First-principles data

Compound & Space group & System & Functional & Remark & Result & experiment \\
\hline
W3Si4 & I4/mmm & (110) surface & DFT-LDA & - & work function Φ 4.7 eV & - \\
ZrGeO4 & I41/a & (001) surface & r2SCAN+rVV10 & - & valence band maximum below the vacuum level 7.8 eV & - \\
Cd2Zn3S5 & R3m & - & G0W0 with spin-orbit coupling & - & computed bandgap energy 2.7 eV & - \\
Ti$_2$HfC$_3$ & Immm, No. 71 & Be at an interstitial site ($\mathrm{Be_{i}}$) & r2SCAN meta-GGA & - & E$_b$ of one added Be atom -2.01 eV; excess volume of the cell with one added Be atom over the pristine cell 7.9 Å3; net spin moment change of the simulation cell after inserting one beryllium atom 0.00 μB & - \\
Cu$_8$PtB$_7$C$_{32}$N$_{32}$ & P$\bar{4}$2m, No. 111 & - & r2SCAN meta-GGA & - & atomic volume 16 Å³/atom & - \\
LaAsO$_3$ & P2$_1$/c, No. 14 & (110) surface & HSE06, as a correction to r2SCAN+rVV10 & the crystal distorts in a learned potential & ionization potential from the HSE06 hybrid functional 5.89 eV; EA (HSE06, most stable surface) 1.10 eV & - \\
InZn$_2$AgS$_4$ & I$\bar{4}$2m, No. 121 & - & the study of doping limits (r2SCAN+rVV10, against HSE06's band edges) & - & n-type doping limit below the conduction band minimum 0.649 eV; p-type doping limit relative to the valence band maximum 0.67 eV & - \\
ZnCdS$_2$ & P$\bar{4}$m2, No. 115 & (112) surface & r2SCAN meta-GGA & - & surface energy per unit area 0.5 J m⁻² & - \\
Te$_2$O$_5$ & P2$_1$, No. 4 & - & HSE06 hybrid DFT & - & computed smallest direct gap 3.42 eV; computed energy gap including spin-orbit interaction 3.21 eV & - \\
NaYTiO4 & Pbcm & - & HSE06 hybrid DFT & - & computed bandgap energy 4.2 eV & - \\
rocksaline MoMgN$_2$ & - & - & HSE06 hybrid DFT & - & computed smallest direct gap 2.44 eV; computed energy gap including spin-orbit interaction 1.21 eV; theoretical density 6.48 g/cm³; E$_{compound}$ − E$_{competing}$ phases -234 meV per atom & - \\
CaFeO$_5$As & C2/c, No. 15 & - & r2SCAN+U & - & net spin moment 0.0 μB per atom & - \\
Fe$_9$Nb$_2$Zr & P3m1, No. 156 & - & r2SCAN meta-GGA & - & net spin moment 1.7 μB per atom & - \\
Th2Au2In & P4/mbm & - & r2SCAN meta-GGA & - & formation energy per atom -0.7 eV per atom & - \\
Zr$_4$Hf$_{12}$CN$_{15}$ & P$\bar{3}$m1, No. 164 & nonmagnetic calculation & r2SCAN meta-GGA & - & formation energy per atom -1.9 eV per atom & - \\
V$_3$AsN & Cmcm, No. 63 & - & r2SCANh & - & atomic volume 12 Å³/atom & - \\
CaZrB$_2$O$_6$ & R$\bar{3}$, No. 148 & - & r2SCAN meta-GGA & - & r2SCAN high-frequency relative permittivity 3.29 & - \\
InSrP & Pnma, No. 62 & - & r2SCANh & - & atomic volume 28 Å³/atom & - \\
Ta$_3$TeI$_7$ & P6$_3$mc, No. 186 & - & HSE06+D3 & - & net spin moment 0.0 μB per atom & - \\
Tm2Co3Si & P63/mmc & - & r2SCAN meta-GGA & - & shear elastic modulus 56 GPa; Young modulus 145 GPa & - \\
B1 MgSe & - & - & B3LYP & - & computed smallest direct gap 3.77 eV; theoretical density 4.07 g/cm³; E$_{compound}$ − E$_{competing}$ phases 126 meV per atom & density = 4.21 g/cm³ (rock salt); MgSe (zinc blende, F-43m): band gap = 4.05 eV (300 K) \\
γ-MoCuO$_4$ & - & - & HSE06 hybrid DFT & the magnetic order is undecided & net spin moment 0.0 μB per atom & - \\
Sc$_{23}$YBa$_{24}$O$_{60}$ & Pm, No. 6 & - & HSE06 hybrid DFT & - & computed bandgap energy 4.2 eV & - \\
NaLaOsH6 & F-43m & Ca on Na's site & a hydrogen-like model (on r2SCAN's band mass) & a hydrogen-like estimate & deepest defect level from the nearest band edge (HSE06) 0.08 eV; HSE06 dopant donor ionization energy E$_C$ − E$_D$ 0.08 eV & - \\